crystal, system, theory, remark, result
one H2 molecule on free-standing graphene with a four-atom hole (one C and its three neighbours), at the transition state for passing through, r²SCAN+rVV10, -, COM distance from the sheet midplane 0.00 Å; lateral distance of the center of mass from the defect center 0.00 Å; acute angle between the molecular axis and the sheet normal 0 °; sum of the net atomic Bader charges in the molecule 0.00 e; min. r(H_mol···C_sheet) 2.31 Å; H-H internuclear distance in the molecule 0.728 Å
one N2 molecule on free-standing monolayer 1H-MoS2 with a vacancy of one Mo and all its six S neighbours, chemisorbed, r²SCAN+rVV10, "one such state, which may not be the lowest", COM distance from the sheet midplane 0.00 Å; lateral distance of the center of mass from the defect center 1.01 Å; acute angle between the molecular axis and the sheet normal 90 °; sum of the net atomic Bader charges in the molecule -1.24 e; min. r(N_mol···Mo_sheet) 2.02 Å; N-N internuclear distance in the molecule 1.247 Å